Simulation summary

PBE0-D3(BJ) run on gas-phase reaction AsF2 → AsF + F finished: bond dissociation energy at 298 K (as an enthalpy) = 437.2 kJ/mol, reaction entropy at a temperature of 298 K and a pressure of 1 bar = 119 J/(mol K)
ωB97M-V//PBE0-D3(BJ) run on gas-phase reaction Ta(NtBu)(OH)3 → Ta(NtBu)(OH)2 + OH (remark: not checked against measurements) finished: bond dissociation energy at 298 K (as an enthalpy) = 519.8 kJ/mol, ΔG (298 K, 1 bar) = 463 kJ/mol, ΔG (500 K, 1 bar) = 425 kJ/mol, ΔG (700 K, 1 bar) = 388 kJ/mol
CCSD(T)//PBE0-D3(BJ) run on the gas-phase reaction Co(MeCp)(C2H4)2 → Co(C2H4)2 + MeCp (remark: not checked against measurements; a large T1 diagnostic; the program warned about an electronic state) finished: bond dissociation energy at 298 K (as an enthalpy) = 345.0 kJ/mol
PBE0-D3(BJ) run on gas-phase reaction NiCp2 → NiCp + Cp (remark: not checked against measurements) finished: bond dissociation energy at 298 K (as an enthalpy) = 342.6 kJ/mol, reaction entropy at a temperature of 298 K and a pressure of 1 bar = 205 J/(mol K)
ωB97M(2)//PBE0-D3(BJ) run on gas-phase reaction Ta(NMe2)5 → Ta(NMe2)4 + NMe2 (remark: not checked against measurements) finished: bond dissociation energy at 298 K (as an enthalpy) = 298.1 kJ/mol
ωB97M(2)//PBE0-D3(BJ) run on the gas-phase reaction Mg(tBu)2 → Mg(tBu) + tBu (remark: not checked against measurements) finished: bond dissociation energy at 298 K (as an enthalpy) = 193.2 kJ/mol
CCSD(T)//PBE0-D3(BJ) run on gas-phase reaction Pt(CO)3(PEt3) → Pt(CO)3 + PEt3 (remark: not checked against measurements) finished: bond dissociation energy at 298 K (as an enthalpy) = 120.3 kJ/mol
r²SCAN-D4//PBE0-D3(BJ) run on gas-phase reaction Ti(OMe)3(OiPr) → Ti(OMe)2(OiPr) + OMe (remark: not checked against measurements) finished: bond dissociation energy at 298 K (as an enthalpy) = 393.8 kJ/mol
r²SCAN-D4//PBE0-D3(BJ) run on gas-phase reaction BCl2(OiPr) → BCl2 + OiPr (remark: not checked against measurements) finished: bond dissociation energy at 298 K (as an enthalpy) = 538.5 kJ/mol
ωB97M(2)//PBE0-D3(BJ) run on gas-phase reaction GaMe(OMe)2 → GaMe(OMe) + OMe (remark: not checked against measurements) finished: bond dissociation energy at 298 K (as an enthalpy) = 381.7 kJ/mol
ωB97M(2)//PBE0-D3(BJ) run on gas-phase reaction Fe(CO)4(PF3) → Fe(CO)3(PF3) + CO (remark: this method missed its lab check; far from the other functionals) finished: bond dissociation energy at 298 K (as an enthalpy) = 263.1 kJ/mol
ωB97M(2)//PBE0-D3(BJ) run on gas-phase reaction WCl(OiPr)5 → WCl(OiPr)4 + OiPr (remark: not checked against measurements) finished: bond dissociation energy at 298 K (as an enthalpy) = 333.0 kJ/mol